Calculated properties

ThPd2H2 (space group P6/mmm, #191), (11-20) surface, 6.9 Å thick layer | DFT-PBEsol | computed band gap: 0.00 eV
SnBiSbTe4 (space group R3m, #160), two-dimensional (2D) nanosheet, 2 layers thick | DFT-HSE06 | computed band gap: 0.69 eV
Na2Li (space group Cmcm, #63) | DFT-r2SCAN | computed band gap: 0.00 eV
CdPdO2 (space group Pmna, #53), (110) surface, 3.5 Å thick layer | DFT-r2SCAN | computed band gap: 0.88 eV